According to r2SCAN meta-GGA, Ge in Fd-3m (in tension along [100], other stresses relaxed) (remark: on a coarse k-mesh that may miss the band edges) has an energy gap E$_{g}$ at the strain of maximum r2SCAN stress of 0.00 eV. According to r2SCAN meta-GGA, ordered Se-for-Si substitution (1 per 16 Si sites) in silicon (Si) in Fd-3m (cell formula Si$_{15}$Se, SG F-43m, charge 0, shear plane (111), shear direction [11-2], other σ$_{ij}$ = 0) (remark: on a coarse k-mesh that may miss the band edges) has a HOMO–LUMO gap at the maximum r2SCAN stress (zero if the dopant introduces carriers) of 0.00 eV. At the HSE06 hybrid DFT level, the Σ21 (111) twist grain boundary in diamond-cubic C (remark: from thin grains and few k-points, so it can be tenths of an eV off) shows a calculated Eg of 5.61 eV, a topmost occupied level with respect to the bulk VBM of -0.13 eV and a lowest unoccupied level measured from the bulk CBM of 0.15 eV. According to r2SCAN meta-GGA, InAs in F-43m (remark: on a k-mesh that may miss the band edges) has a calculated band gap energy E$_{g}$ of 0.00 eV. When it is measured, the band gap is 0.36 eV (zinc blende). According to HSE06 hybrid DFT, the (411) twin boundary in rutile SnO2 (remark: from thin grains and few k-points, so it can be tenths of an eV off; the two grains' band edges are offset, which narrows the gap; a lower structure may exist) has a calculated Eg of 2.16 eV, a topmost occupied level with respect to the bulk VBM of 0.58 eV and a lowest unoccupied level measured from the bulk CBM of -0.10 eV. According to HSE06 on r2SCAN geometries, aluminum nitride (AlN) in P6$_{3}$mc (B4 structure, tensile axis ∥ [0001], uniaxial stress state) (remark: on a coarse k-mesh that may miss the band edges) has an energy gap E$_{g}$ at the strain of maximum r2SCAN stress of 3.74 eV. At the HSE06 on r2SCAN geometries level, GaAs in F-43m (in shear on (001) along [100], other stresses relaxed) (remark: on a coarse k-mesh that may miss the band edges) shows an energy gap E$_{g}$ at the strain of maximum r2SCAN stress of 0.00 eV. According to DFT (PBEsol), the Σ13 (431)[-111] symmetric tilt grain boundary in rock-salt MgO (remark: from thin grains and few k-points, so it can be tenths of an eV off) has a calculated Eg of 3.10 eV. According to r2SCAN meta-GGA, brittle cleavage parallel to the (211) crystallographic plane of sodium chloride (NaCl) in Fm-3m (both surfaces Na–Cl terminated, initial interplanar distance 1.14 Å at the cleavage plane) (remark: on a k-mesh that may miss the band edges) has a calculated E$_{g}$ (rigid opening δ = 1.05 Å) of 4.88 eV, a calculated E$_{g}$ (rigid opening δ = 1.4 Å) of 4.44 eV, a calculated E$_{g}$ (rigid opening δ = 1.9 Å) of 3.88 eV, a calculated E$_{g}$ (rigid opening δ = 2.6 Å) of 3.33 eV and a calculated E$_{g}$ (rigid opening δ = 3.6 Å) of 2.93 eV. At the HSE06 hybrid DFT level, free-standing monolayer ZrNCl (β) shows a calculated energy band gap of 2.89 eV. According to r2SCAN meta-GGA, indium phosphide (InP) in F-43m (under equibiaxial tensile strain in the (100) plane, relaxed along the normal) (remark: on a k-mesh that may miss the band edges) has a calculated energy gap E$_{g}$ at biaxial strain ε = 22% of 0.00 eV, a calculated energy gap E$_{g}$ at biaxial strain ε = 23% of 0.00 eV and a calculated energy gap E$_{g}$ at biaxial strain ε = 24% of 0.00 eV. At the HSE06 hybrid DFT level, the (120) TB in monoclinic HfO$_{2}$ (remark: from thin grains and few k-points, so it can be tenths of an eV off; the two grains' band edges are offset, which narrows the gap; a lower structure may exist) shows a calculated Eg of 5.62 eV, a topmost occupied level with respect to the bulk VBM of -0.09 eV and a lowest unoccupied level measured from the bulk CBM of -0.11 eV. At the r2SCAN meta-GGA level, GaN in P63mc (wurtzite structure, under a constant hydrostatic tension of 2 GPa, in shear on (0001) along [1-100], other stresses relaxed, stress and strain counted from the hydrostatic state) (remark: on a k-mesh that may miss the band edges) shows a calculated E$_{gap}$ (shear strain = 0%) of 2.23 eV, a calculated E$_{gap}$ (shear strain = 1.4%) of 2.21 eV, a calculated E$_{gap}$ (shear strain = 3.5%) of 2.14 eV, a calculated E$_{gap}$ (shear strain = 7%) of 2.01 eV, a calculated E$_{gap}$ (shear strain = 10.5%) of 1.87 eV and a calculated E$_{gap}$ (shear strain = 14%) of 1.73 eV. At the HSE06 on r2SCAN geometries level, silica (SiO$_{2}$) in P3$_{1}$21 (alpha-quartz form, pure shear stress on (11-20) along [0001], cell otherwise relaxed) (remark: the indices depend on the axes' setting, which may be turned 180° about c from the usual one; on a coarse k-mesh that may miss the band edges) shows an energy gap E$_{g}$ at the strain of maximum r2SCAN stress of 7.51 eV. At the r2SCAN meta-GGA level, silicon nitride (Si$_{3}$N$_{4}$) in P6$_{3}$/m (beta-Si$_{3}$N$_{4}$ structure type, [2-1-10] compression test, cell otherwise relaxed) (remark: the structure may change to another form before the highest stress; on a coarse k-mesh that may miss the band edges) shows an energy gap E$_{g}$ at the strain of maximum r2SCAN stress of 1.62 eV. According to r2SCAN meta-GGA, brittle cleavage parallel to the (11-20) crystallographic plane of lithium niobate (LiNbO$_{3}$) in R3c (LiNbO3-type structure, a corrugated cut whose sides interlock by 0.73 Å, with O outermost on both sides) (remark: this cut was chosen for its relaxed work, and a flat one may break fewer bonds; on a k-mesh that may miss the band edges) has a calculated E$_{g}$ (rigid opening δ = 1.4 Å) of 2.52 eV, a calculated E$_{g}$ (rigid opening δ = 1.9 Å) of 2.52 eV, a calculated E$_{g}$ (rigid opening δ = 2.6 Å) of 2.40 eV and a calculated E$_{g}$ (rigid opening δ = 3.6 Å) of 2.36 eV.